Simulation summary

1. InGaZnO4 (amorphous, low density, 5.24 g/cm³), O atom (bonded to 1 In and 2 Zn; 3.56 Å from the defect) at interstitial H (charge -1; as a hydroxyl; nearest metals Ga at 2.5 Å, Ga at 2.7 Å, In at 2.7 Å, Ga at 3.3 Å and Zn at 3.3 Å): r2SCAN (remark: not checked against measurements; a learned potential made the glass; metals trap two of the electrons, and in HSE06 such forms are almost never as stable as charge +1; includes a lasting rearrangement of the glass; without the cell's charged background, about 0.2 eV higher per unit of positive charge; with the core hole its sign may differ) initial-state O 1s binding energy relative to the average for oxygen in the defect-free film -0.41 eV, O 1s binding energy shift without final-state effects, relative to the same atom in the absence of the defect -0.11 eV